Computed values

Formula, Space group, Functional, Calculated band gap [eV]
Fe2BiO, I41/amd, r2SCAN, 0.00
Ni2MoO5, P-1, r²SCAN+U, 2.33